Simulation summary

Within r2SCAN+U, orthorhombic LiW₃O₅N in Cmc2₁, No. 36 (temperature: 300) is found to have a lattice thermal conductivity in its best direction at 300 K by the Boltzmann equation in r2SCAN+U of 17.41 W/(m K), a mean lattice thermal conductivity with one isotope of each element at 300 K by the Boltzmann equation in r2SCAN+U of 11.32 W/(m K), a share of the heat-carrying phonons' scattering that is by four-phonon collisions at 300 K by the Boltzmann equation in r2SCAN+U of 24.8 %, a free path beyond which half of the heat is carried at 300 K by the Boltzmann equation in r2SCAN+U of 37.7 nm, a lattice thermal conductivity along a at 300 K by the Boltzmann equation in r2SCAN+U of 15.95 W/(m K) and a lattice thermal conductivity along b at 300 K by the Boltzmann equation in r2SCAN+U of 17.41 W/(m K).

Within r2SCAN+U, monoclinic Cu₂MgTiO₄ in C2/m, No. 12 (temperature: 300) is found to have a lattice thermal conductivity in its best direction at 300 K by the Boltzmann equation in r2SCAN+U of 12.62 W/(m K), a mean lattice thermal conductivity with one isotope of each element at 300 K by the Boltzmann equation in r2SCAN+U of 9.07 W/(m K), a share of the heat-carrying phonons' scattering that is by four-phonon collisions at 300 K by the Boltzmann equation in r2SCAN+U of 22.5 %, a free path beyond which half of the heat is carried at 300 K by the Boltzmann equation in r2SCAN+U of 33.6 nm, a lattice thermal conductivity along a at 300 K by the Boltzmann equation in r2SCAN+U of 12.15 W/(m K) and a lattice thermal conductivity along b at 300 K by the Boltzmann equation in r2SCAN+U of 8.19 W/(m K).

Within r2SCAN+U, trigonal Pt₂TiO₆ in P-31m, No. 162 (temperature: 300) is found to have a lattice thermal conductivity in its best direction at 300 K by the Boltzmann equation in r2SCAN+U of 33.11 W/(m K), a mean lattice thermal conductivity with one isotope of each element at 300 K by the Boltzmann equation in r2SCAN+U of 29.40 W/(m K), a share of the heat-carrying phonons' scattering that is by four-phonon collisions at 300 K by the Boltzmann equation in r2SCAN+U of 2.6 %, a free path beyond which half of the heat is carried at 300 K by the Boltzmann equation in r2SCAN+U of 67.8 nm, a lattice thermal conductivity along a at 300 K by the Boltzmann equation in r2SCAN+U of 33.11 W/(m K) and a lattice thermal conductivity along b at 300 K by the Boltzmann equation in r2SCAN+U of 33.11 W/(m K).

monoclinic Fe₃Ge₂O₈ in C2/m, No. 12 (temperature: 300) was studied in r2SCAN+U (remark: without scattering by spins), where its lattice thermal conductivity in its best direction at 300 K by the Boltzmann equation in r2SCAN+U equals 15.61 W/(m K), its mean lattice thermal conductivity with one isotope of each element at 300 K by the Boltzmann equation in r2SCAN+U equals 8.33 W/(m K), its lattice thermal conductivity along a at 300 K by the Boltzmann equation in r2SCAN+U equals 4.48 W/(m K), its lattice thermal conductivity along b at 300 K by the Boltzmann equation in r2SCAN+U equals 15.61 W/(m K) and its lattice thermal conductivity along c at 300 K by the Boltzmann equation in r2SCAN+U equals 4.60 W/(m K).